First-principles data

Q: What does r²SCAN give for interstitial O in a stack of amorphous HfO2 between TiN(001) electrodes with 5.2 more O per nm² (1.8 Å from the electrode's outer plane at interface 2, 8.6×10¹³ per cm²) (remark: one site in one model; the defect moves or rebonds away from this site; includes a wider rearrangement of the stack; not checked against measurements)?
A: The formation energy at the electrode's Fermi level (against O2 molecules) is -1.67 eV.